According to r2SCAN meta-GGA, TiNbPd₆ (P4/mmm, no. 123) has a heat of formation of -0.48 eV per atom.
According to r2SCAN meta-GGA, Mg11Ag4Zn9 (Cmmm) has a heat of formation of -0.08 eV per atom.
At the r2SCAN+rVV10 level, Sr₂ErPaS₆ (P2₁/c, no. 14) shows a heat of formation of -2.26 eV per atom.
At the r2SCAN meta-GGA level, KGdTe₂O₈ (Cmcm, no. 63) shows a heat of formation of -1.84 eV per atom.